| Formula | Symmetry | Functional | Result |
|---|---|---|---|
| Zr₆FeTe₂ | P6̄2m | r²SCAN | formation enthalpy -0.55 eV atom⁻¹ |
| NaCa₂Ir₃O₉ | Cmcm | r²SCAN | formation enthalpy -1.68 eV atom⁻¹ |
| Mg3Au2Hg | P4/mmm | r²SCAN | formation enthalpy -0.49 eV atom⁻¹ |
| KCuSc2S4 | Cmcm | HSE06 | computed VBM–CBM gap 1.67 eV |